LDA run on ordered In0.5Al0.5As0.25Sb0.75 in Cm, Ge replacing As (next to 3 Al and 1 In), substituted fraction x = 1/6 (remark: doubtful: it includes the strain energy of another functional's geometry) finished: substitutional energy = 0.86 eV
LDA run on ordered Ga0.2Al0.8P0.2As0.8 in Cm, (010) surface plane, 8.0 Å thick finished: calculated energy gap = 1.16 eV
GGA-PBEsol run on Cu4Mn3Ge2 in P-62m, (10-10) surface plane, 17.9 Å thick finished: surface formation energy = 1.51 J m-2
HSE run on Ga6Ag5Mg in C2/m, neutral Mg antisite on the Ga site (site 2 of 2), 36 atoms per supercell, pure elements as reference (remark: doubtful: it includes the strain energy of another functional's geometry) finished: defect formation enthalpy ΔHf = -0.29 eV